First-principles data

Within r²SCAN+rVV10//rev-vdW-DF2, HCOOH adsorbed on Ru(0001) precovered with 1.3 dmbd per nm² (1.59 nm² cell, dmbd: 2,3-dimethylbutadiene) (remark: the same calculation in rev-vdW-DF2 missed its lab check on clean surfaces; the clean surface's cell may differ in width) is found to have a change in adsorption energy relative to the clean surface (positive = weaker binding) of 0.04 eV. MoOCl4 on the (321) surface of molybdenum precovered with 7.2 CH3 species per nm² (1.11 nm² cell) was studied in RPBE//rev-vdW-DF2 (remark: the same calculation in rev-vdW-DF2 missed its lab check on clean surfaces; the layer rearranges into a higher form than its reference, and a lower one may exist; it may split as it lands; the search may have missed a lower arrangement of the layer), where its change in adsorption energy relative to the clean surface (positive = weaker binding) equals 4.83 eV. H2O2 adsorbed on Rh(111) precovered with 11.9 O per nm² (1.01 nm² cell) was studied in r²SCAN+rVV10//rev-vdW-DF2 (remark: the same calculation in rev-vdW-DF2 missed its lab check on clean surfaces; an adsorbed state may be short-lived; the slab's lower magnetic state isn't used), where its change in adsorption energy relative to the clean surface (positive = weaker binding) equals -0.11 eV.